Simulation summary

Within DFT-PBEsol, Zr<sub>2</sub>SnPtS<sub>8</sub> in #12 is found to have a theoretical band gap of 0.50 eV. SnGe<sub>2</sub>SiO<sub>8</sub> in #3 was studied in DFT-PBE, where its polycrystalline shear modulus in the Voigt-Reuss-Hill approximation equals 111.6 GPa, its modulus of elasticity (Hill average) equals 286.0 GPa, its Poisson's ratio from the Hill-averaged bulk and shear moduli equals 0.281, its speed of sound (longitudinal, polycrystalline) equals 7.858 km/s, its aggregate shear-wave velocity V<sub>S</sub> equals 4.337 km/s and its Debye temperature from elastic wave velocities equals 672.5 K. The (001) face of PdTe<sub>2</sub> (palladium ditelluride) in #205 (13.3 Å thin film) was studied in DFT-PBE, where its surface energy equals 0.23 J m-2. Within PET-OMat-S (machine-learned potential), a neutral S-site vacancy (V<sub>S</sub>) in Pb<sub>4</sub>SSe<sub>3</sub> in #47 (32-atom supercell, elemental reference states) is found to have a defect formation enthalpy ΔH<sub>f</sub> of 2.16 eV.